Crystal	Space group	Functional	Lowest optical phonon at the zone centre (negative if imaginary) [cm⁻¹]
Al3 Cu1	No. 123	GGA-PBE	90.30